DFT results

We ran r2SCAN+rVV10 on the etch step (*O)3SiF + COF2(g) → (*O)2SiF2 + *OCOF (COF2 breaking the Si-O back bond) on a-SiO2 surface with OH coverage of 4.1 nm⁻² (cleavage of the 1.63 Å bond of the Si initially coordinated by F at 1.58 Å and O at 1.60, 1.61 and 1.63 Å, cell area 1.45 nm²) (remark: one patch of a glass that a learned potential made; one site of one small amorphous model; the reference surface relaxed to a lower form; the surface is metastable, as it has a lower form) and found that its d(Si–F) of the new bond in the product is 1.58 Å and its d(O–C) of the new bond in the product is 1.32 Å.
When the etch step (*Si)2(*SiH)Si(NH2) + HF(g) → (*Si)2(*SiH)SiF + NH3(g) (HF replacing NH2) on slab of Si(100)-(2×1) with one NH2 and one H bonded to every dimer, NH2 lining one side of the row and H the other (1.18 nm² surface cell) is calculated with r2SCAN+rVV10, the d(Si–F) of the new bond in the product is 1.63 Å.